| Crystal | Symmetry | Case | Method | ΔE_rxn for hydrolytic decomposition yielding NH₃ [eV per H₂O] |
|---|---|---|---|---|
| monoclinic Hf₃Zr₂N₄ | C2/m | anion: N | DFT-r2SCAN | -2.82 |
| trigonal Y₂ScN₃ | P-3m1 | anion: N | DFT-r2SCAN | -1.83 |
| orthorhombic ordered In₀.₅Al₀.₅N | Pna2₁ | anion: N | DFT-r2SCAN | -1.34 |
| orthorhombic In₂AlN₃ | Cmc2₁ | anion: N | DFT-HSE06 | -1.18 |
| orthorhombic Zn₂TaN₃ | Cmc2₁ | anion: N | DFT-r2SCAN | -1.02 |
| rock-salt HfN | Fm-3m | anion: N | DFT-r2SCAN | -1.79 |
| BaWN3 | P21/c | anion: N | DFT-HSE06 | -1.85 |
| MgGa2SiN4 | I-42m | anion: N | DFT-HSE06 | -1.29 |
| tetragonal Hf₄N₅ | I4/m | anion: N | DFT-r2SCAN | -1.76 |
| triclinic Mg₄ZrN₄ | P-1 | anion: N | DFT-r2SCAN | -2.74 |
| triclinic Sr₄TiN₄ | P-1 | anion: N | DFT-r2SCAN | -4.12 |